{"compound": "gallium(III) arsenide (GaAs)", "system": "phosphorus at an interstitial site", "method": "r2SCAN", "distance from the P atom to its nearest neighbour, Ga (charge +1) [Å]": 2.21, "distance from the P atom to its nearest neighbour, Ga (charge 0) [Å]": 2.26, "distance from the P atom to its nearest neighbour, Ga (charge -1) [Å]": 2.21}